Computed values

K3OI (Pm-3m) by r2SCAN+rVV10 -> mean on-site force constant Φ$_{ii}$ of K 35 N/m, mean on-site force constant Φ$_{ii}$ of O 64 N/m, mean on-site force constant Φ$_{ii}$ of I 26 N/m
Tl9GdTe6 (I4/m) by r2SCAN+rVV10 and PBEsol -> highest polar LO phonon frequency 124 1/cm
Li2BaSiSe4 (I-42m), at 300 K by r2SCAN+rVV10 -> cubic anharmonicity of the forces at classical thermal amplitudes as a percentage of the harmonic term 18, percent of heat-carrying phonon scattering due to four-phonon processes 7, coherences' conductivity κ$_{C}$ as a percentage of total lattice thermal conductivity 3
Ga$_{4}$TiO$_{8}$ (C2/m, #12), at 600 K by r2SCAN -> phonon frequency below which 50% of the heat is carried 94 1/cm, phonon frequency below which 90% of the heat is carried 252 1/cm
MgCN$_{2}$ (R$\bar{3}$m, #166) by r2SCAN -> (s$_{11}$ + s$_{12}$) at T = 0 K 5.61 1/TPa, elastic compliance constant s$_{13}$ at T = 0 K -0.80 1/TPa, elastic compliance constant s$_{33}$ at T = 0 K 2.79 1/TPa
MnAl2Se2S2 (C2) by r2SCAN and HSE06 -> highest polar LO phonon frequency 472 1/cm
ScZrV$_{2}$O$_{6}$ (P1, #1) by r2SCAN+U -> root-mean-square displacement of Sc along one axis at 298 K 0.065 Å, root-mean-square displacement of Zr along one axis at 298 K 0.062 Å, root-mean-square displacement of V along one axis at 298 K 0.061 Å, root-mean-square displacement of O along one axis at 298 K 0.072 Å
orthorhombic OsB2 (Pmmn), holes by r2SCAN + SOC (remark: The undoped crystal's own electrons and holes change the coefficient by 10 μV/K or more up to 10²¹ per cm³ at 300 K, up to 10²¹ at 600 K and up to 10²¹ at 900 K, and the second set's often at heavier doping and lower temperature too. Those values, of which some even have their sign reversed, hang on the overlap, and on giving electrons and holes the same relaxation time. r2SCAN can close a real gap. HSE06 gives these bands no gap) -> S (600 K, doping 1e+18 cm⁻³) -4 μV/K, S (600 K, doping 1e+19 cm⁻³) -4 μV/K, S (600 K, doping 1e+20 cm⁻³) -4 μV/K, S (600 K, doping 1e+21 cm⁻³) -3 μV/K
Fe$_{3}$Al$_{2}$Si$_{4}$ (Cmcm, #63), at 300 K by r2SCAN -> lattice thermal conductivity κ$_{L}$ 8.2 W/(m K), lattice thermal conductivity κ$_{pure}$ of isotopically pure material 8.3 W/(m K), κ$_{L}$ at 100 nm grain size 6.0 W/(m K), phonon thermal diffusivity D$_{ph}$ 2.9 mm²/s, isochoric heat capacity Cv 2.83 MJ/(m³ K), heat-capacity-weighted anharmonic phonon linewidth as a percentage of frequency 0.97
elpasolite Cs$_{2}$NaLaBr$_{6}$ (Fm$\bar{3}$m, #225) by r2SCAN+rVV10 -> shortest Na–Br bond length 2.83 Å, shortest La–Br bond length 2.90 Å, shortest Cs–Br bond length 4.05 Å
arsenopyrite-type FeAsTe by r2SCAN -> α$_{h}$ 0.297, polaron binding energy for holes 12 meV, effective mass of the hole polaron 1.3 m_e, average longitudinal optical (LO) phonon energy 39 meV
monazite LaPO$_{4}$, at 300 K by r2SCAN -> lattice contribution to the thermal conductivity along a within one grain of size 100 nm 3.3 W/(m K), b-axis lattice thermal conductivity of a single 100 nm grain 2.4 W/(m K), single-grain lattice thermal conductivity κ$_{l}$ (c axis, 100 nm grain) 2.9 W/(m K)